Simulation summary

## Ti₃Mo₂ [I4/mmm, #139]
PET-OMAD-S (machine-learned potential) results
remark: without LO-TO splitting
highest Γ-point phonon frequency: 267 cm^-1

## Sr₂Co₃Ge [R-3m, #166]
PBEsol results
remark: without LO-TO splitting
highest Γ-point phonon frequency: 194 cm^-1